Computed values

additional vanadium atom in the amorphous Ru50Zr50 matrix, starting positions at the largest voids, after relaxation, mean over sites by RPBE on r2SCAN geometries (remark: not checked against measurements; a learned potential made the glass; some hops end in hardly any well) → solution energy at the transition state of the lowest-barrier hop (bulk V reference) 1.32 eV
monoclinic HfO2 (space group P21/c), carbon incorporated on the oxygen sublattice adjacent to tungsten incorporated on the hafnium sublattice, charge +1, spin 1/2, on the O site with 4 Hf at a mean 2.20 Å, about C1 symmetry, nucleus: W with 6 O at 1.89 to 2.25 Å and 1 C at 1.91 Å, part of the defect, 1.91 Å from the atom with the most spin by hybrid DFT (HSE06) (remark: transition-metal guests' couplings missed their lab check; this charge is never the stable one; the PAW potential made test molecules' isotropic parts too large; the isotropic part lacks core polarization; in a test radical the isotropic part was over 25% off the all-electron value) → A_iso(¹⁸³W) -21.2 MHz
AlN (10-10) surface, bare before adsorption, with 8.6 × 10¹⁴ Cl atoms/cm² adsorbed, surface area of 0.93 nm² per cell by r2SCAN+rVV10 (remark: a rebuilt layer, which a real surface needn't reach; from a provisional projection) → mean ICOHP per Cl-Al bond, added Cl with 2 Al neighbors -4.50 eV, mean Cl-Al bond order (ICOBI) for added Cl bonded to 2 Al 0.51
(0001) surface of β-Si3N4 with 6.0 F/nm² and 6.0 NH/nm², Zr atom (bonded to 4 Cl, and to F of the surface) of intact adsorbed ZrCl4, coverage = 0.67/nm2 by PBEsol ΔSCF on r2SCAN+rVV10 geometries (remark: not checked against measurements; less sure, as electrons probably drifted into a level that the hole pulls down; less sure for a transition metal in a compound) → shift in Zr 3d5/2 core ionisation energy relative to zirconium attached to 4 Cl in ZrCl4 gas -1.16 eV
Si(NH2)2(OH)-NHSiH3 + H3O⁺ acid hydrolysis reaction in water (Si–N cleavage, silicon nitride cluster model), 2 extra explicit H2O, [etchant] = 1 M, associative pathway by ωB97M-V/SMD//B3LYP-D4 (remark: this method missed its lab check) → ΔG of the reactant complex vs. separated reactants (25 °C) -28.0 kJ mol⁻¹, free energy of the Si–O bond-forming transition state TS1 relative to the isolated reactants at 25 °C -11.6 kJ mol⁻¹, Gibbs free energy of the first intermediate (adduct) relative to the separated reactants at 25 °C -21.8 kJ mol⁻¹, free energy of the second transition state (3 hydrogen transfers) with respect to the isolated reactants at 25 °C -9.3 kJ mol⁻¹, G_rel of intermediate 2 (adduct, 25 °C, reference: reactants at infinite separation) -76.6 kJ mol⁻¹, ΔG(separated reactants → adduct IM3) at 25 °C -41.5 kJ mol⁻¹
(101) face of alpha-cristobalite SiO2 carrying 4.9 hydroxyls per square nanometre as single silanols, N atom (in C4H13N2O3Si; bonded to 2 C and Si; one of 2 alike) of the adsorbed product of the step O-SiH(NMe2)2* + O3 → O-SiH(NMe2)(NMeCH2-OOOH)* (earlier: SiH(NMe2)3 binds at O-H and loses NMe2 as HNMe2), coverage = 0.61/nm2 by PBEsol ΔSCF on r2SCAN+rVV10 geometries (remark: its lab check passed, but had no case like this; the product may have lower forms) → N 1s core-level binding energy (CLBE, from the surface's pre-adsorption vacuum level, aligned to one measured peak) 404.73 eV
the gas-phase protolysis Ta(CH3)3Cl2 + CH3OH → Ta(CH3O)(CH3)2Cl2 + CH4 by r2SCAN-D4//ωB97X-D3(BJ) (remark: the same calculation in ωB97M-V missed its lab check on transition metals' reaction enthalpies) → enthalpy change of the reaction at 298 K -182.5 kJ mol⁻¹
gaseous Et2O, name: diethyl ether by binary-encounter-Bethe (BEB) theory on G0W0 levels//ωB97X-D3(BJ) (remark: not checked against measurements) → total electron-impact ionization cross section Q_ion(12 eV) 0.199 Å², total electron-impact ionization cross section Q_ion(15 eV) 1.26 Å², total electron-impact ionization cross section Q_ion(20 eV) 4.15 Å², total electron-impact ionization cross section Q_ion(30 eV) 8.70 Å², total electron-impact ionization cross section Q_ion(50 eV) 12.6 Å², total electron-impact ionization cross section Q_ion(70 eV) 13.5 Å²
Pt2Si (space group I4/mmm), in tension along [001], other stresses relaxed by DFT (r2SCAN) → true stress at 15% tensile strain 21.4 GPa
rhombohedral LaAlO3 (space group R-3c), interstitial Zn by DD-RSH-CAM (remark: a lower state may be missing; this method missed its lab check on levels) → emission linewidth at room temperature for hole capture by the +1 charge state 0.61 eV
fcc Au, zinc–vacancy pair, lowest-energy state along the hop path by DFT (r2SCAN) (remark: a rival form or path lies close; the same calculation in PBEsol missed its lab check) → trace of the relaxation volume tensor -10.9 Å^3
bromine at the coincidence-lattice interface of copper (111) with the nitrogen-terminated (111) face of TiN, 0.66 nm² of interface per solute atom, surface cell ratio 4:3, relative rotation 30°, residual TiN strain -2.4% / -2.4% by DFT (r2SCAN) (remark: not checked against measurements; an idealized interface, with no sites tried inside the TiN) → solute segregation energy to the free Cu fracture surface relative to a substitutional site in bulk Cu (negative if bound) -4.23 eV
aqueous cleavage of the Si-N bond of the silicon oxynitride cluster model Si(OSiH3)2(NH2)-NHSiH3 by two HF, associative mechanism, 3 additional explicit waters, preformed etchant complex at 1 mol/L by ωB97M-V/C-PCM//B3LYP-D4 (remark: this method missed its lab check; in ωB97M-V/SMD it lies below a neighboring minimum, so is no barrier from that side) → Gibbs energy ΔG of transition state 3 (silicon–fluorine bond formation) at 25 °C with respect to the reactants at infinite separation -4.8 kJ mol⁻¹, Gibbs free energy of the fourth transition state (Si-N bond cleavage) relative to the separated reactants at 25 °C -51.2 kJ mol⁻¹
clean (0001) surface of cobalt, C atom (bonded to H and 2 C, and to Co of the surface; C-C 1.43 to 1.44 Å, C-surface Co 2.36 Å; one of 2 alike) of intact adsorbed PhSH, coverage = 1.19/nm2 by r2SCAN ΔSCF on r2SCAN+rVV10 geometries (remark: not checked against measurements; at best metastable, as a reacted form is lower) → core-level C 1s binding-energy shift (relative to C bonded to H and 2 C in gaseous PhSH, C-C 1.39 to 1.40 Å, after adding the adsorbate-free surface's work function) -0.41 eV, initial-state part of the C 1s shift (relative to C bonded to H and 2 C in gaseous PhSH, C-C 1.39 to 1.40 Å, after adding the adsorbate-free surface's work function) 2.40 eV, final-state (screening) part of the C 1s shift (relative to C bonded to H and 2 C in gaseous PhSH, C-C 1.39 to 1.40 Å, after adding the adsorbate-free surface's work function) -2.81 eV
otherwise Cl-covered Ge(001)-2×1, reaction AsH2C(CH3)3(g) → AsHC(CH3)3* + H* (dissociative adsorption) at the two atoms of one dimer (bare Ge and bare Ge), 2.56 nm² cell by rev-vdW-DF2//r2SCAN+rVV10 (remark: r2SCAN+rVV10 missed its lab check on barriers) → Ea (relative to the adsorbed state) 1.01 eV, TS energy vs. separated reactants -0.66 eV, energy barrier of the reverse step 0.88 eV
3R-MoS2 (space group R3m), interstitial palladium atom, μi = μi(pure element) for every species by rev-vdW-DF2 with HSE06 band edges (remark: a lower state may be missing; not checked against measurements) → ΔHf (EF = E_VBM + Eg/2) 1.42 eV, defect charge state q (EF at midgap) 0.00 e